First-principles data

crystal & system & functional & remark & change in apparent activation energy relative to the clean surface, both measured from the gas phase [eV] \\
\hline
reaction Ir(MeCp)(cod)* → Ir(cyclo[CCH2CH2CHCHCH2CH2CH])(MeCp)* + H* on Ir(211) precovered with 1.1 (MeCp) per nm² & 1.82 nm² cell, cod: 1,5-cyclooctadiene & r2SCAN+rVV10//rev-vdW-DF2 & the same calculation in rev-vdW-DF2 missed its lab check on clean surfaces' barriers; it binds differently on the clean surface & 0.55 \\
reaction Ru(C6H6)(chd)* → Ru(chd)* + C6H6* on Al-terminated RuAl(100) precovered with 16.1 H per nm² & 1.61 nm² cell, chd: 1,3-cyclohexadiene & optB88-vdW//rev-vdW-DF2 & the same calculation in rev-vdW-DF2 missed its lab check on clean surfaces' barriers; DFT didn't follow the whole path; it binds differently on the clean surface; the clean surface's value is doubtful & -1.24 \\
the reaction N2O* → N2* + O* on Ru(0001) precovered with 2.5 acac per nm² & 1.59 nm² cell, acac: acetylacetonate & optB88-vdW//rev-vdW-DF2 & the same calculation in rev-vdW-DF2 missed its lab check on clean surfaces' barriers; the clean surface's value is doubtful; the clean surface's cell may differ in width & -0.16 \\
Cl transfer to the surface (SiH2Cl2* → SiH2Cl* + Cl*) on the Si-terminated NbSi2(10-12) slab with a preadsorbed Nb layer of 16.9 atoms nm⁻² & 1.53 nm² cell & RPBE//rev-vdW-DF2 & the layer has a lower arrangement that the search missed; the surface itself rearranges; the layer is metastable; the clean surface's value is doubtful; further bonds break past the saddle & -2.54 \\